## GaAlAs2:O (P-4m2, [O] = 3.4×10²⁰ cm⁻³, 1.56% of As sites), ordered alloy, periodic array of neutral dopants, at the undoped r2SCAN lattice, site symmetry mm2, no spin-orbit coupling
DFT-r2SCAN results
remark: not checked against measurements; another form is close in energy, and other methods may prefer it
relative conduction band velocity at EF assuming one electron per dopant (doped over undoped, with the dopant-array band-folding correction): 0.97
spectral weight of the unfolded conduction band at the hypothetical EF for n = N_dopant: 85 %
contribution of oxygen orbitals to the conduction band at the hypothetical Fermi surface for one electron per dopant: 0.5 %
replaced-atom character of the undoped conduction band at the energy corresponding to a filling of one electron per dopant: 0.6 %

## diamond cubic Si (No. 227), substitutional Zn impurity next to interstitial F, total magnetic moment 1 μB for q = 0 and 0 μB for q = -1
DD-r²SCAN results
(0/−1) charge transition level above the VBM: 0.43 eV
(0/−1) charge transition level below the CBM: 0.72 eV

## Sn on Ga's site near the interface of amorphous SiO2 on amorphous InGaZnO4 (model 2), a-InGaZnO4 side, 2.5 Å from interface 1, site with 4 O nearest neighbors
DFT-HSE06 results
remark: one site in one model
total spin magnetization in charge state +1: 0.00 μB
shortest bond length of the Sn atom, to O, charge state +1: 1.915 Å
Q(Sn) from IAO analysis, charge state +1: 1.75 e

## C-type Y2O3, Ge-on-Y substitution next to an Y vacancy, charge -1, spin 1/2, on the Y site with 6 O at a mean 2.28 Å and the Y site with 6 O at a mean 2.28 Å, about C1 symmetry, nucleus: O with 2 Y at 2.21 to 2.22 Å, with the most spin
DFT-HSE06 results
remark: this charge is never the stable one
Fermi contact hyperfine coupling a_iso of ¹⁷O: -36.8 MHz
anisotropic part b of the ¹⁷O hyperfine interaction (A∥ = a_iso + 2b): -129 MHz
nuclear quadrupole coupling constant of ¹⁷O: -16.2 MHz
electric field gradient asymmetry parameter: 0.03
Voronoi spin population of the atom: 0.900 electrons
site-projected net spin of s character (PAW sphere): 0.011 electrons

## 3C-SiC (F-43m), C on Si's site next to a vacancy of Si, 3C polytype, charge -1, spin 3/2, about Cs symmetry, nucleus: C with 1 C at 1.57 Å and 2 Si at 1.89 Å, with the most spin
DD-PBE0 on HSE06 geometries results
isotropic HFCC for ¹³C: 40.5 MHz
b(¹³C) (where A∥ = a + 2b): 21.3 MHz
Voronoi spin population of the atom: 0.700 electrons

## Co substituting for Si at the coincidence interface of tetragonal WSi2(110) with Si-terminated 3C-SiC(111), one solute atom per 0.71 nm², matched at 4:9 surface cells, rotated by 0.2°, SiC strained by -1.7% and -2.5%
DFT-r2SCAN results
remark: not checked against measurements; an idealized interface, with no sites tried inside the SiC; may not be fully relaxed
energy to move a solute from a substitutional site in bulk WSi2 to the WSi2 fracture surface (negative if bound): -1.42 eV

## transition state of the gas-phase abstraction reaction between Al(C2H5)3 and CF3 to give Al(C2H4)(C2H5)2 and CHF3, on the doublet surface
ωB97X-D3(BJ) results
length of the breaking C–H bond: 1.25 Å
Mayer bond order of the breaking C–H bond: 0.67
C-H distance (forming bond): 1.49 Å
Mayer bond order of the developing carbon–hydrogen bond: 0.37

## Nb(110) with 0.8×10¹⁴ cm⁻² F adsorbed on the terrace, etch step *NbF4 + *F → NbF5(g) (the Nb is an adatom, and takes F from the terrace), periodic surface cell, 1.23 nm² in area
transition-state theory on rev-vdW-DF2//r²SCAN+rVV10 results
remark: not checked against measurements; a higher saddle may lie on the way; the products lie above the transition state
log10 of the rate constant for crossing the barrier (in s⁻¹) at 25 °C: 0.3
log10 of the rate constant for crossing the barrier (in s⁻¹) at 250 °C: 5.6
log10 of the rate constant for crossing the barrier (in s⁻¹) at 600 °C: 8.4

## Ta at the Σ7 (111) twist grain boundary in fcc Cu, one solute atom per 1.16 nm²
DFT-PBEsol results
remark: only its sign in r2SCAN was checked against measurements
Δ(2γ_int) per solute atom in the Rice-Wang model, solute in the as-cleaved position (negative = embrittling): 0.71 eV

## amorphous Ga-Zn-O with Ga:Zn = 2:1, Zn atom (bonded to 5 O at 1.94 to 2.50 Å), defect-free, melt-quenched sample 5
LAK on r²SCAN geometries results
remark: such values missed their lab check; a learned potential made the glass
⁶⁷Zn quadrupolar coupling constant C_Q: 25.6 MHz

## Cl-terminated Si0.5Ge0.5(100)-(2×1) surface with one Cl per dimer atom, etch step Cl(g) → Cl (on its neighbour Si), with none of the surface's bonds parted (the first reaction of Cl• near the Si-Si back bond of (*GeCl)(*Si)2SiCl), near the site: one Si atom starts bonded to Si at 2.35, Ge at 2.38, Ge at 2.40, Ge at 2.40 Å, 1.22 nm² cell
RPBE//r²SCAN+rVV10 results
remark: r2SCAN+rVV10 missed its lab check on barriers; another bond may react more easily; its electronic state is in doubt; one random arrangement of the alloy; semilocal DFT tends to lower or remove radicals' barriers; the etchant has already bound at the start; the saddle covers only part of the step; the saddle may be that of another motion
transition-state energy relative to the final state, ETS − EFS: 0.21 eV

## Al(CH3)Cl2 surface species on a Ni2Al3(10-11) slab with aluminum termination
detailed balance with unit sticking on r²SCAN+rVV10//rev-vdW-DF2 results
remark: the same calculation in rev-vdW-DF2 missed its lab check on binding energies
log10 k_des(200 °C) in s⁻¹: -8.5
log10 k_des(300 °C) in s⁻¹: -4.1
log10 k_des(400 °C) in s⁻¹: -1.0